[r2SCAN+rVV10] self-diffusion in bulk Rh (remark: the same calculation in r2SCAN missed its lab check): migration barrier of the Rh vacancy = 1.96 eV, migration barrier of the Rh self-interstitial = 0.25 eV